DFT results

## 4H-SiC, O_{i}–P_{Si} pair, 4H polytype, charge +1, C1 symmetry, atom: the defect's P, with 4 C as neighbours
r2SCAN results
remark: the defect has a further local mode, which wasn't calculated
single-atom (Einstein) wavenumber (stiffest axis, with all other atoms held): 565 cm-1
single-atom (Einstein) wavenumber (middle axis, with all other atoms held): 537 cm-1
single-atom (Einstein) wavenumber (softest axis, with all other atoms held): 513 cm-1

## alpha-quartz SiO2 (P3221), Hf on Si's site next to P on Si's site, charge +1, C1 symmetry, atom: the defect's P, with 4 O as neighbours
RPBE at r²SCAN's lattice results
single-atom (Einstein) wavenumber (stiffest axis, with all other atoms held): 764 cm-1

## baddeleyite-type HfO2, H_{i}–Sn_{Hf} pair, charge -1, C1 symmetry, atom: the defect's H, with 3 Hf and 4 O as neighbours
r2SCAN results
single-atom (Einstein) wavenumber (stiffest axis, with all other atoms held): 1434 cm-1
single-atom (Einstein) wavenumber (middle axis, with all other atoms held): 1347 cm-1
single-atom (Einstein) wavenumber (softest axis, with all other atoms held): 883 cm-1

## diamond cubic Si (Fd-3m), interstitial Li next to interstitial O, charge +1, Cs symmetry, atom: the defect's Li, with 1 O and 10 Si as neighbours
r2SCAN results
single-atom (Einstein) wavenumber (stiffest axis, with all other atoms held): 506 cm-1
single-atom (Einstein) wavenumber (middle axis, with all other atoms held): 358 cm-1
single-atom (Einstein) wavenumber (softest axis, with all other atoms held): 356 cm-1